Computed values

When Pt2CoNi9 (P4/mmm, tetragonal) is calculated with MACE-MPA-0 (machine-learned potential), the bulk elastic modulus is 219 GPa.

When RuGe2 (P4/mmm, tetragonal) (on the lattice of RuSi2) is calculated with MACE-MPA-0 (machine-learned potential), the bulk elastic modulus is 312 GPa.

When NbV2Si6 (C222) is calculated with PET-OMat-S (machine-learned potential), the bulk elastic modulus is 172 GPa.

When CsSbTe2 (R3m, rhombohedral) is calculated with PET-OMat-S (machine-learned potential), the bulk elastic modulus is 22 GPa.

When Rb2TlAs (Amm2, orthorhombic) is calculated with DFT-PBEsol, the bulk elastic modulus is 15 GPa.

When TaW4 (I4/m) is calculated with PET-OMat-S (machine-learned potential), the bulk elastic modulus is 274 GPa.

When MnGaSbS (R3m) is calculated with PET-OMat-S (machine-learned potential) (remark: not the ground state), the bulk elastic modulus is 47 GPa.

We ran PET-OMat-S (machine-learned potential) on Hg3Zn4S3Te4 (R3m, rhombohedral) and found that its bulk elastic modulus is 43 GPa.

We ran PET-OMat-S (machine-learned potential) on AlB6N7 (R3, rhombohedral) and found that its bulk elastic modulus is 127 GPa.

We ran rVV10 on Sn6H16O4P2 (P-1, triclinic) and found that its bulk elastic modulus is 12 GPa.

When HfMgTi2Sb2 (I4mm, tetragonal) (on the lattice of HfMgTi2Bi2) is calculated with SevenNet-0 (machine-learned potential), the bulk elastic modulus is 41 GPa.

When RuPd3 (Pm-3m, cubic) is calculated with MACE-MPA-0 (machine-learned potential), the bulk elastic modulus is 183 GPa.